DFT results

amorphous In-Ga oxide (In:Ga = 1:2), O atom (bonded to 1 In and 2 Ga; 3.48 Å from the defect) at interstitial H (charge +1; as a hydroxyl; nearest metals Ga at 2.5 Å, Ga at 2.7 Å, Ga at 2.7 Å, In at 2.7 Å and Ga at 3.3 Å) | r2SCAN (remark: not checked against measurements; a learned potential made the glass; without the cell's charged background, about 0.2 eV higher per unit of positive charge; with the core hole its sign may differ) | O 1s binding energy shift in the initial-state approximation, relative to the O mean in the pristine film: 0.20 eV | initial-state O 1s core-level binding energy shift relative to the same atom in the defect-free structure: 0.00 eV
CH<sub>3</sub>CH(CH<sub>3</sub>)OH* → CH<sub>3</sub>CH(CH<sub>3</sub>)O* + H* on Mo(110) precovered with 5.3 Br/nm², cell cross-section 1.12 nm^2 | r2SCAN+rVV10//rev-vdW-DF2 (remark: the same calculation in rev-vdW-DF2 missed its lab check on clean surfaces' barriers; the layer rearranges into a higher form than its reference, and a lower one may exist) | transition-state energy relative to the adsorbed reactant: 0.50 eV
3C-SiC, O–vacancy complex (OC–VSi), ground-state structure at each charge state q | DD-r2SCAN (remark: not checked against measurements) | relaxation volume of the defect with charge -1, electron chemical potential at the VBM: -0.6 Å3 | relaxation volume in charge state -1 with the Fermi level at the conduction band minimum: -0.3 Å3 | (dE_f/dε_∥)_min over orientations, (001) biaxial strain, tension positive, q = -1, E<sub>F</sub> = E<sub>VBM</sub>: -22 meV/% | biaxial strain coefficient of the defect formation energy ((001) plane, tensile positive), highest value over all orientations, charge state -1, Fermi energy at the valence-band edge: 29 meV/% | strain sensitivity of the defect formation energy under [110] uniaxial tensile stress, signed minimum over orientations (q = -1, Fermi level at VBM): -16 meV/% | upper limit over orientations of the formation energy vs. tensile strain slope, uniaxial stress along [110], charge -1, Fermi energy at the valence band edge: 44 meV/%
amorphous As2Se3, reaction As-As + HF → As-F + H-As of one molecule with one As-As bond, at one 2.51 Å bond picked as typical, with the attacked As bonded to 2 Se and 1 As, and the leaving As to 2 Se and 1 As at angles of 94° and 101° to the bond | rev-vdW-DF2 on r2SCAN+rVV10 geometries (remark: barely checked against measurements; a learned potential made the glass; probably about 0.2 eV too low, to judge by coupled cluster on molecules; the highest of 3 saddles; a higher saddle may lie on the way) | transition-state energy relative to the gas-phase molecule and pristine glass: 1.37 eV | ΔE‡ relative to the molecule's lowest minimum beside the bond: 1.59 eV
MgCp2 adsorbed on chlorinated rutile TiO2(110), with 2.6 terminal Cl and 2.6 bridging Cl per nm², 0.87 intact molecules per nm² | r2SCAN+rVV10 (remark: not checked against measurements; depends on the slab's thickness) | electronic adsorption energy ΔE<sub>ads</sub>, exothermic negative: -1.01 eV
reaction Rh(CH2CHCHCH2)(Cp)* + O* → Rh(Cp)* + CH2CHCHCH2O* on Rh(211) | harmonic transition-state theory on rev-vdW-DF2 (remark: this method missed its lab check on barriers; an adsorbate's ring lies on the surface, and has nearly left its metal; the path may rise further; a much lower path may exist; only an estimate, as no saddle converged) | log10 of the reverse rate coefficient in s⁻¹ per surface site at 300 °C, for unit coverages of the reacting species: -7.6
amorphous oxide of In and Ga in the atomic ratio 3:1, O atom (bonded to 3 In and 1 Ga; 2.69 Å from the defect) at an O vacancy holding one H (charge -1; as H on metal; the missing O was bonded to 2 In and 2 Ga; nearest metals Ga at 1.8 Å, In at 2.3 Å, In at 2.6 Å, Ga at 3.4 Å and Ga at 3.5 Å) | r2SCAN (remark: not checked against measurements; a learned potential made the glass; the structure isn't a minimum in HSE06; it may ionize in a larger cell; metals trap two of the electrons, and in HSE06 such forms are almost never as stable as charge +1; includes a lasting rearrangement of the glass; without the cell's charged background, about 0.2 eV higher per unit of positive charge; with the core hole its sign may differ) | O 1s binding energy shift in the initial-state approximation, relative to the O mean in the pristine film: 0.00 eV | initial-state O 1s core-level binding energy shift relative to the same atom in the defect-free structure: 0.03 eV
MoP (space group P-6m2), B migration by the interstitial mechanism, at the highest saddle for diffusion along [001], B next to 3 Mo and 3 P | r2SCAN | shortest boron-molybdenum distance: 2.11 Å | shortest boron-phosphorus distance: 2.15 Å | B offset from the nearest ideal Mo position: 1.96 Å | jump length of B: 1.59 Å
Fe (space group Im-3m), interstitial B, ferromagnetic, most stable site, B next to 6 Fe | RPBE (remark: rough, from a coarse k-mesh) | V<sub>rel</sub>: 11.9 Å3
lone Ag adatom on 1.5% biaxially compressed Cu(110) | transition-state theory on PBEsol with r2SCAN+rVV10's prefactor (remark: not checked against measurements; the prefactor is assumed, and may be tenfold off) | exchange rate per path with a surface atom at 25 °C: 440000 s⁻¹ | exchange rate per path with a surface atom at 100 °C: 9.3e+06 s⁻¹ | exchange rate per path with a surface atom at 250 °C: 3e+08 s⁻¹ | exchange rate per path with a surface atom at 400 °C: 2.1e+09 s⁻¹
hydroxylated α-cristobalite SiO<sub>2</sub>(101) (single silanols, 4.9 OH/nm²), reaction O-AlMeCl* + NH3 → O-AlMe(NH2)* + HCl (co-reactant's ligand exchange; following O-H* + AlMe2Cl → O-AlMeCl* + CH4; the grafted Al is bonded to one O and one OH of the surface), slab area 1.63 nm² per cell | HSE06-D3(BJ)//r2SCAN+rVV10 with a ωB97M-V cluster correction (remark: not checked against measurements; includes a rearrangement of the surface) | reactant E<sub>ad</sub> (negative for exothermic adsorption): -1.24 eV
layered hexagonal AlN doped with 8.33 cat% Y, held flat, -1% biaxial strain relative to the wurtzite phase's (0001) plane, one Al<sub>44</sub>Y<sub>4</sub>N<sub>48</sub> SQS cell | r2SCAN+rVV10 | V/N<sub>cation</sub>: 19.51 Å3 | lattice constant ratio (c/a): 1.463 | mean in-plane stress (tensile positive): -37.1 GPa
O-deficient site (V_O) with added S close to the a-HfO<sub>2</sub>/a-In<sub>2</sub>O<sub>3</sub> interface, 5.4 Å into the a-HfO<sub>2</sub> from interface 1 | HSE06 (remark: one site in one model; the defect moves or rebonds away from this site; its depth differs with its charge) | net spin magnetic moment in charge state +4: 0.00 Bohr magnetons | closest-neighbor bond length of the S atom, to O, charge state +4: 1.606 Å | IAO partial charge on S (charge state +4): 0.86 e
amorphous oxide of In and Zn in the atomic ratio 1:5, In atom (bonded to 5 O at 2.08 to 2.28 Å), undefected host, quenched structure no. 3 | r2SCAN (remark: such values missed their lab check, which had only other elements; a learned potential made the glass) | C_Q(¹¹⁵In): 350 MHz | electric-field-gradient (EFG) asymmetry η: 0.67
amorphous oxide of In and Ga in the atomic ratio 2:1, O atom (bonded to 4 In; 2.90 Å from the defect) at interstitial H (charge +1; as a hydroxyl; nearest metals In at 2.5 Å, In at 2.7 Å, In at 2.7 Å, In at 2.8 Å and In at 2.9 Å) | HSE06 on r2SCAN geometries (remark: such values missed their lab check; a learned potential made the glass) | ¹⁷O quadrupolar coupling constant C_Q: 2.02 MHz
isolated In adatom on NH-terminated TiN(111) (1 ML NH on the sites of the next N layer) | r2SCAN+rVV10 (remark: an idealized termination) | nearest N neighbor distance at the minimum-energy binding site: 2.38 Å | vertical distance above the outermost atom of the clean surface, at the minimum-energy site: 0.71 Å | net Bader charge at the lowest-energy adsorption site: 0.64 e | Hirshfeld spin moment (absolute value) of the adsorbed atom at its global-minimum adsorption site: 0.00 Bohr magnetons